DFT results

DFT-r2SCAN gives Zn$_{3}$RuNb$_{2}$ in P6$_{3}$/mmc a reflectivity for light of wavelength 450 nm of 60 %, a reflectivity for light of wavelength 550 nm of 59 %, a reflectivity for light of wavelength 633 nm of 59 % and a reflectivity for light of wavelength 650 nm of 60 %.

DFT-r2SCAN predicts that WTa$_{2}$Sc$_{3}$C$_{6}$ in C2/m has a reflectivity for light of wavelength 450 nm of 42 %, a reflectivity for light of wavelength 550 nm of 45 %, a reflectivity for light of wavelength 633 nm of 47 % and a reflectivity for light of wavelength 650 nm of 47 %.